Computed values

Compound, Case, Theory, Remark, Difference in gas-referenced transition-state energy between the covered and clean surfaces (covered − clean) [eV]
reaction Ru(chd)(CO)3* → Ru(CO)3* + chd* on Ru(0001) precovered with 7.5 O per nm², "1.59 nm² cell, chd: 1,3-cyclohexadiene", rev-vdW-DF2, "this method missed its lab check on clean surfaces' barriers; only an estimate, as no saddle converged; the clean surface's value is doubtful", 2.00
reaction MoF5* + B* → MoF4* + BF* on Mo(110) precovered with 23.2 B per nm², lateral cell area: 1.12 nm², optB88-vdW//rev-vdW-DF2, "the same calculation in rev-vdW-DF2 missed its lab check on clean surfaces' barriers; the barrier may be too high, as the path starts above the reactants' lowest state; only an estimate, as no saddle converged", 1.36
the reaction BH3* + Cl* → BH2* + HCl* on Rh(111) precovered with 6.0 Cl per nm², 1.01 nm² cell, optB88-vdW//rev-vdW-DF2, "the same calculation in rev-vdW-DF2 missed its lab check on clean surfaces' barriers; the barrier may be too high, as the path starts above the reactants' lowest state; the layer rearranges into a higher form than its reference, and a lower one may exist; only an estimate, as no saddle converged; the clean surface's value is doubtful", 0.75
HI(a) → H(a) + I(a) step on a tetragonal MoSi2(112) slab with Si termination and a pre-existing O adlayer of 14.5 atoms per nm², lateral cell area: 1.24 nm², rev-vdW-DF2, this method missed its lab check on clean surfaces' barriers; the layer has a lower arrangement that the search missed; the surface itself rearranges; may include a further rebuilding of the surface; the clean surface's value is doubtful, -0.23
elementary step Al(C2H5)3* → Al(C2H5)2* + C2H5* over the Al termination of θ-CuAl2(001) in the presence of 6.2 preadsorbed C2H5 species per nm², lateral cell area: 1.46 nm², optB88-vdW//rev-vdW-DF2, "the same calculation in rev-vdW-DF2 missed its lab check on clean surfaces' barriers; the surface itself rearranges; the layer rearranges into a higher form than its reference, and a lower one may exist; it binds differently on the clean surface", 2.67
the reaction Ni(dmap)2* → Ni(CH3N(CH3)CHCH(CH3)O)(dmap)* + H* on Ni/Si-terminated NiSi(111) precovered with 2.6 Si per nm², "1.54 nm² cell, dmap: 1-dimethylamino-2-propoxide", optB88-vdW//rev-vdW-DF2, the same calculation in rev-vdW-DF2 missed its lab check on clean surfaces' barriers; it binds differently on the clean surface, 1.06
formation of 2 H* from surface-bound H2 on the (111) facet of Ir with CO already adsorbed at an areal density of 5.8 nm⁻², lateral cell area: 1.03 nm², optB88-vdW//rev-vdW-DF2, the same calculation in rev-vdW-DF2 missed its lab check on clean surfaces' barriers; the saddle is mainly another motion than the bond's breaking; the clean surface's value is doubtful, 0.04
reaction Al(CH3)3* → Al(CH3)2* + CH3* on Al/Ni-terminated NiAl(110) precovered with 3.2 CH2CHCH2 per nm², lateral cell area: 0.94 nm², RPBE//rev-vdW-DF2, the saddle has no imaginary mode on a rigid slab; it binds differently on the clean surface, 1.21